Computed values

amorphous In-Zn oxide (In:Zn = 5:1), In atom (bonded to 5 O; to 4 O without the defect; 3.18 Å from the defect) at interstitial H (charge -1; as H on metal; nearest metals In at 1.9 Å, In at 2.3 Å, Zn at 2.6 Å, Zn at 2.9 Å and In at 3.2 Å)
functional: LAK on r2SCAN geometries
remark: such values missed their lab check, which had only other elements; a learned potential made the glass; usually not the lowest form at this charge
¹¹⁵In quadrupolar coupling constant C_Q: 117 MHz

Ga–Sb bond oxidation in Ga(OH)₂(H₂O)-SbH₂ (GaSb cluster model) by aqueous H₂O₂, 3 extra explicit H2O, [etchant] = 1 M, multistep oxidation pathway
functional: PBE0-D3(BJ)/SMD//B3LYP-D4
remark: this method missed its lab check; includes the metal's uptake of water; the metal may hold too few waters
ΔG_RC relative to isolated reactants (T = 25 °C): -10.3 kJ/mol
Gibbs free energy difference ΔG at 25 °C of transition state 1 (Ga-O formation accompanied by H transfer) with respect to the sum of the isolated reactants: 57.9 kJ/mol
G(intermediate) − G(separated reactants) at 25 °C (bond intact, new non-aqua ligand on the metal): -6.0 kJ/mol
Gibbs energy of the second transition state relative to the separated reactants (Ga-O forms, Sb-O forms, Ga-Sb breaks and O-O breaks, 25 °C): 84.4 kJ/mol
Gibbs free energy of the product complex relative to the separated reactants at 25 °C: -335.3 kJ/mol

MoSi₂ (I4/mmm), isolated [001] nanowire with a diameter of 1.02 nm, made, 48 atoms/cell, cell formula Mo₁₆Si₃₂, 300 K, I ∥ wire axis
functional: DFT (r2SCAN)
remark: not checked against measurements; the k-mesh may miscount a channel
ballistic conductance: 5.04 G₀
conductance per unit cross-section in the ballistic limit: 0.476 ×10¹⁵ S/m²
ratio of ballistic conductance per cross-sectional area to that of the bulk: 3.97
σ/σ_bulk (same constant τ): 2.75

gas-phase ion-pair formation e⁻ + CrO2Me2 → CrO2Me⁻ + CH3⁺ + e⁻
functional: PBE0-D3(BJ)//ωB97X-D3(BJ)
remark: not checked against measurements
thermodynamic energy threshold E_thr at 0 K: 9.38 eV

the gas-phase dissociative ionization e⁻ + CF3OCF3 → CF3OCF2 + F⁺ + 2 e⁻, parent molecule: bis(trifluoromethyl) ether
functional: r2SCAN-D4//ωB97X-D3(BJ)
thermodynamic energy threshold E_thr at 0 K: 22.77 eV

Mn substituting for Al at the Σ3 (112)[1-10] symmetric tilt grain boundary in CsCl-type NiAl, 4.98 solute atoms per nm²
functional: PBEsol + Landauer transport
remark: the same calculation in r2SCAN missed its lab check on pure metals' clean boundaries; what a magnetic solute adds depends strongly on the functional; may not be converged
RA of the spin-up channel alone: 0.764 fΩ m²
specific resistance of the spin-down channel: 1.43 fΩ m²

low-density amorphous InGaZnO₄ (5.53 g/cm³), O atom (bonded to 1 In, 1 Ga and 2 Zn at 1.83 to 2.49 Å), non-defective cell, melt-quench realization 6
functional: LAK on r2SCAN geometries
remark: such values missed their lab check; a learned potential made the glass
oxygen-17 quadrupolar coupling C_Q: 3.91 MHz

gas-phase reaction of MoCl₄ with NH₃ giving the oxidative-addition product MoH(NH₂)Cl₄
functional: transition-state theory with Eckart tunneling on r2SCAN-D4//ωB97X-D3(BJ)
remark: the same calculation in ωB97M-V missed its lab check on rates; needs a change of spin, so may be far slower; may be far slower at low pressure
log10 of the HPL rate coefficient (cm³ molecule⁻¹ s⁻¹) on the singlet PES at 100 °C: -33.7
log10 of the HPL rate coefficient (cm³ molecule⁻¹ s⁻¹) on the singlet PES at 200 °C: -29.5
log10 of the HPL rate coefficient (cm³ molecule⁻¹ s⁻¹) on the singlet PES at 300 °C: -26.7
log10 of the HPL rate coefficient (cm³ molecule⁻¹ s⁻¹) on the singlet PES at 400 °C: -24.7